DFT results

1. the reaction Al(CH3)Cl2* → AlCl2* + CH3* on Mo(111): rev-vdW-DF2 (remark: this method puts whole depositions too far uphill) reaction energy E_rxn, non-interacting separate adsorbates 0.11 eV
2. dissociation of surface-bound cyclo[CCHCHCHCHCH] into cyclo[CCCHCHCHCH]* and H* on Al3Ti(110) terminated by Al: rev-vdW-DF2 (remark: not checked against measurements) reaction energy E_rxn, non-interacting separate adsorbates 0.24 eV